Calculated properties

Task: estimate the HSE06 result for tetragonal Zn2GaPN4 [#82] (+2% biaxial strain in the (001) plane) (remark: without LO-TO splitting).
Answer: maximum zone-center phonon frequency (no LO-TO splitting) 891 cm^-1

Task: estimate the SevenNet-0+D3(BJ) (machine-learned potential) result for HfPtS4 [P-3m1] (-1% biaxial strain in the (0001) plane) (remark: without LO-TO splitting).
Answer: maximum zone-center phonon frequency (no LO-TO splitting) 347 cm^-1

Q: What does PBEsol give for rhombohedral Hg5Se3Te2 [#160] (remark: without LO-TO splitting)?
A: The maximum zone-center phonon frequency (no LO-TO splitting) is 169 cm^-1.

Q: What does PET-OMAD-S (machine-learned potential) give for BaSrAu4Ag2Zn4 [C2/m] (at 1.5 GPa) (remark: without LO-TO splitting)?
A: The maximum zone-center phonon frequency (no LO-TO splitting) is 193 cm^-1.

Q: What does PBEsol give for LiSc2O3H [Immm] (remark: without LO-TO splitting)?
A: The maximum zone-center phonon frequency (no LO-TO splitting) is 1909 cm^-1.

Q: What does PBEsol give for orthorhombic Cu2HgPbSe2Te2 [#42] (remark: without LO-TO splitting)?
A: The maximum zone-center phonon frequency (no LO-TO splitting) is 186 cm^-1.

Q: What does PBEsol+D3(BJ) give for rhombohedral Cd3ZnS2Te2 [#160] (remark: without LO-TO splitting)?
A: The maximum zone-center phonon frequency (no LO-TO splitting) is 338 cm^-1.

Q: What does r2SCAN give for monoclinic In2BiSbSe4 [#10] (+1.6% biaxial strain in the (001) plane) (remark: without LO-TO splitting)?
A: The maximum zone-center phonon frequency (no LO-TO splitting) is 133 cm^-1.